PBE0-D3(BJ) run on gaseous CdBr2 finished: Cd-L bond length (L bound through Br) = 2.394 Å, IAO atomic charge at the Cd center = 1.25 e, Bader charge of the central Cd atom = 0.95 e